{"compound": "conversion of HF and SiH(GeH3)(SiH3)2 to SiHF(SiH3)2 and GeH4 in an aqueous medium", "system": "undissociated molecules at 1 mol/L in pure water, no explicit solvent", "method": "ωB97M-V/C-PCM//B3LYP-D4", "remark": "checked against only a few measurements", "Gibbs energy of reaction at 25 °C [kJ/mol]": -78.8}
{"compound": "amorphous TiO2 with 4.1 OH/nm²", "system": "reaction O-H* + Ru(EtCp)2 → O-Ru(EtCp)* + EtCpH (Ru(EtCp)2 = bis(ethylcyclopentadienyl)ruthenium) at a full inhibitor layer of bis(dimethylamino)dimethylsilane (bound by SiMe2(NMe2)2 + H* → SiC4H12N* + C2H7N; 2.0 per nm²), 1.46 nm² cell, gas at 10 Pa", "method": "transition-state theory on optB88-vdW//r2SCAN+rVV10", "remark": "not checked against measurements; no saddle was found; one patch of a glass that a learned potential made; the products lie above the transition state; with estimated vibrations", "log10 of the reaction probability per collision (250 °C)": -16.0}